monoclinic Ga2CaS2Te2 in No. 5 was studied in PBEsol (remark: without LO-TO splitting), where its maximum zone-center phonon frequency (no LO-TO splitting) equals 349 cm⁻¹. Within r²SCAN, A15 AuNb3 is found to have a unit-cell parameter a of 5.217 Å, a density of 11.12 g cm⁻³, a mean nearest-neighbor separation of 2.686 Å and an average distance from Nb to its 14 nearest neighbors of 3.032 Å. As measured, AuNb3 (Pm-3n) has a = 5.203 Å (A15, arc-melted, annealed in vacuum 1 week at 1400 C). Within r²SCAN, tetragonal ordered ZrNiGe0.5Si0.5 in No. 99 is found to have a cell volume per atom of 15.4 Å3/atom. r-BN in No. 160 (+1.5% (0001) biaxial strain) was studied in rev-vdW-DF2, where its energy relative to the unstrained structure equals 12.86 meV per atom and its average in-plane stress (σxx + σyy)/2 (tensile > 0) equals 15.09 GPa. tetragonal Ir4Sc2Mg2B in No. 139 was studied in PET-OMat-S (machine-learned potential), where its lowest optical phonon frequency at Γ (imaginary shown as negative) equals 84.41 cm⁻¹. Within TM, hexagonal RuMgAs in No. 189 is found to have a cell volume per atom of 15.4 Å3/atom. cubic RhZrP in No. 216 was studied in r2SCANh, where its theoretical band-gap energy equals 2.04 eV. cubic PdCuSc2 in No. 225 (lattice fixed to that of Sc2PtPd) was studied in PBEsol, where its lowest optical phonon frequency at Γ (imaginary shown as negative) equals 72.78 cm⁻¹, its electron-phonon coupling constant λ equals 0.436 and its electron mean free path λ (300 K) equals 4.867 nm. Within r²SCAN, monoclinic InAgRb2I4 in No. 10 is found to have a density of 4.364 g cm⁻³, a mean nearest-neighbor separation of 3.273 Å, a unit-cell parameter a of 8.441 Å, a b of 5.047 Å, a unit-cell edge length c of 8.529 Å and a lattice angle β of the conventional cell of 109.3 degrees. tetragonal Al2MgSe4 in No. 121 (-1.5% (001) biaxial strain) was studied in r2SCAN+D3(BJ), where its energy relative to the unstrained structure equals 3.170 meV per atom and its average in-plane stress (σxx + σyy)/2 (tensile > 0) equals -1.398 GPa. Within HSE06, trigonal In3PSb2 in No. 156 (remark: doubtful: it includes the strain energy of another functional's geometry) is found to have a formation energy per atom of -0.20 eV/atom. tetragonal BeMgSrN2 in No. 107 was studied in r²SCAN, where its lowest optical phonon frequency at Γ (imaginary shown as negative) equals -216.1 cm⁻¹. monoclinic ordered Hf0.5Zr0.5SSe in No. 8 (ε_[010] = +3%, uniaxial) was studied in rev-vdW-DF2, where its theoretical lowest direct band-gap energy E_dir equals 0.612 eV. trigonal Sr3S2Te in No. 164 was studied in PBEsol, where its average electron effective mass equals 0.38 mₑ. Within r²SCAN, rhombohedral TaKF6 in No. 166 is found to have a density of 4.466 g cm⁻³, a mean nearest-neighbor separation of 2.021 Å, a unit-cell parameter a of 7.552 Å, a unit-cell edge length c of 7.544 Å and a shortest Ta–X distance (X any atom) of 1.906 Å. Within r2SCAN-L, cubic Be4S3O in No. 215 (lattice fixed to that of Be4Se3O) is found to have a theoretical lowest direct band-gap energy E_dir of 2.935 eV.